{"formula": "PtSn₃P₂", "sg": "#1", "xc": "LAK", "electronic density of states near the Fermi level (within about 0.4 eV) [states/eV per atom]": 0.090}
{"formula": "Li2Cd5", "sg": "P4/mbm", "case": "on the lattice of Li2Sn5", "xc": "r2SCAN meta-GGA", "remark": "doubtful", "electronic density of states near the Fermi level (within about 0.4 eV) [states/eV per atom]": 0.334}
{"formula": "Sc10Ge3Si3", "sg": "P-62m", "xc": "rev-vdW-DF2", "electronic density of states near the Fermi level (within about 0.4 eV) [states/eV per atom]": 0.687}
{"formula": "W₂MoN₃", "sg": "#146", "case": "(0001) plane strained biaxially by -0.8%", "xc": "DFT (PBEsol)", "electronic density of states near the Fermi level (within about 0.4 eV) [states/eV per atom]": 0.650, "E(ε) − E(0) [meV per atom]": 2.249, "average in-plane normal stress (+ tensile, − compressive) [GPa]": -3.293}